Calculated properties

[DFT (PBEsol)] W3MoCo2 (Fmm2): density of states within about 0.2 eV of the Fermi level = 0.872 states/eV per atom, shear modulus (Hill average) = 149.3 GPa, Young's modulus (Hill average) = 386.7 GPa, Drude plasma energy (mean over directions) = 3.678 eV, resistivity times mean free path, ρλ (mean over directions) = 10.59 10⁻¹⁶ Ω m², Poisson's ratio (Hill average) = 0.295
[HSE06 hybrid DFT] Al3GaAsSb3 (Amm2, no. 38), at 1 GPa (remark: without LO-TO splitting): highest zone-center phonon frequency = 361 cm⁻¹
[r2SCAN meta-GGA] InRuZr2 (P4/mmm, no. 123), at 4 GPa: density of states within about 0.2 eV of the Fermi level = 0.738 states/eV per atom, mean Fermi velocity = 2.973 10⁵ m/s
[r2SCAN meta-GGA] CuCd2InSe4 (Cm), +2% biaxial strain in the (010) plane, other dimensions held: mean distance to the nearest neighbour = 2.564 Å, shortest distance from Cd to its first shell of neighbours = 2.625 Å, longest distance from Cd to its first shell of neighbours = 2.745 Å
[HSE06 hybrid DFT] Al3Ga2InSb6 (P3m1, no. 156): volume = 30.1 Å³ per atom
[HSE06+BSE] LiAlS2 (R-3m): binding energy of the lowest direct exciton = 0.345 eV, refractive index at 589 nm with excitons = 2.551
[MACE-MPA-0 (machine-learned potential)] InCrO2 (R-3m): lowest optical phonon at the zone centre (negative if imaginary) = -31.44 cm⁻¹
[DFT (PBEsol)] Zn3Hg2S5 (R3m, no. 160): elastic constant C13 = 48.70 GPa, elastic constant C33 = 131.3 GPa, elastic constant C44 = 21.33 GPa, Poisson's ratio (Hill average) = 0.343, longitudinal speed of sound in a polycrystal = 4.154 km/s, transverse speed of sound in a polycrystal = 2.032 km/s
[DFT (PBEsol)] Y2SbSe (P4/mmm, no. 123) (remark: without LO-TO splitting): highest zone-center phonon frequency = 214 cm⁻¹
[HSE06 hybrid DFT] GaIn3N3Sb (Pmm2, no. 25): elastic Debye temperature = 290.9 K
[EAM (force field)] Cu2Pt3W (P4/mmm, no. 123) (remark: doubtful: it relaxed to a cell whose proportions differ from the given one's by over 8%): bulk modulus = 192 GPa
[Tersoff (force field)] wurtzite SiGe (P63mc), +1.2% shear strain between [11-20] and [0001]: energy relative to the unstrained cell = 0.491 meV/atom, shear stress = 0.615 GPa
[r2SCAN meta-GGA] Ag2SbAlSe4 (I-4): formation energy = -0.38 eV per atom
[DFT (PBEsol)] fluorite-type CoSi2 (Fm-3m, no. 225): bulk modulus = 196 GPa [lab value: CoSi2 (Fm-3m): bulk modulus = 158 GPa (298 K, 660 A film on Si(100), from fitted C11 and C12, Brillouin scattering)]
[MS-PBEl] NiZn2Si (P6_3/mmc, no. 194): density of states within about 0.2 eV of the Fermi level = 0.283 states/eV per atom
[r2SCAN meta-GGA] Au3Ti2 (C2/m, no. 12): formation energy = -0.40 eV per atom